First-principles data

Ag$_2$HgPbSe$_4$ (#31) | SevenNet-0 (machine-learned potential) | compression modulus 41 GPa
ordered Si$_{2.5}$Ge$_{1.5}$C (#160) | MACE-MPA-0 (machine-learned potential) | compression modulus 79 GPa
Ti6RhPd (Pm-3), on the lattice of V6RhPd | GGA-PBEsol | compression modulus 274 GPa
Ta$_4$Mo$_3$Ir (#47) | HSE | compression modulus 261 GPa